According to SevenNet-l3i5+D3(BJ) (machine-learned potential), gray As [R-3m] (-2.4% uniaxial strain along [1-100]) has a lowest optical phonon frequency at Γ (imaginary shown as negative) of 169.7 cm^-1.

At the DFT-PBEsol level, hexagonal AuLiSe [P6_3/mmc] (on the lattice of LiAuTe) shows a lowest optical phonon frequency at Γ (imaginary shown as negative) of -111.2 cm^-1.